pristine ruthenium (0001) substrate, surface Ru atom (bonded to 9 Ru, and to O of the adsorbate; level with the adsorbate-free surface's top heavy atom) beside intact adsorbed BuOH, adsorbed at an areal density of 0.99/nm²
functional: r2SCAN ΔSCF on r2SCAN+rVV10 geometries
remark: its lab check passed, but had no case like this
Ru 3d5/2 core-level binding energy relative to EF (calibrated against one experimental peak): 279.82 eV
ΔEB(Ru 3d5/2) relative to the substrate line: -0.17 eV
Ru 3d5/2 XPS shift due to initial-state effects, measured from the substrate's own peak: -0.13 eV
relaxation contribution to the Ru 3d5/2 chemical shift with respect to the substrate peak: -0.04 eV